Simulation summary

formula  symmetry  theory  calculated E_gap [eV]
rhombohedral Au₈SF₆  R3̄, No. 148  HSE06  0.76
FeCoB2  Amm2  PBEsol+DMFT  0.00